{"formula": "LuPt2CdBi2", "sg": "I-42d", "xc": "r2SCAN+rVV10, with independent particles", "k_film(248 nm)": 2.02, "film n at 248 nm": 2.15}
{"formula": "ZnCoS2", "sg": "I-42d", "case": "(102) surface", "xc": "DFT-r2SCAN", "ionisation energy [eV]": 5.65}